First-principles data

| formula | case | functional | remark | result |
|---|---|---|---|---|
| amorphous InGaZnO4 with a low mass density of 4.75 g cm⁻³ | O atom (bonded to 1 In, 1 Ga and 2 Zn at 1.90 to 2.48 Å), quenched sample no. 2, free of defects | r2SCAN meta-GGA | such values missed their lab check; a learned potential made the glass | quadrupole coupling C_Q of ¹⁷O 2.98 MHz; field-gradient asymmetry η 0.71 |
| amorphous SiO2 surface with an OH density of 4.1 nm⁻² | bis(2,4-dimethylpentadienyl)ruthenium adsorbed on a full inhibitor layer of bis(dimethylamino)dimethylsilane (bound by SiMe2(NMe2)2 + H* → SiC4H12N* + C2H7N; 2.1 per nm²), less one molecule per cell,, 1.45 nm² slab cell, gas phase at 10 Pa | transition-state theory on r2SCAN+rVV10 | not checked against measurements; one patch of a glass that a learned potential made; the reference layer relaxed to a lower form; the slab has a lower form; with estimated vibrations | log10 of the equilibrium fractional coverage by the intact molecule, ignoring reactions (250 °C) -8.4 |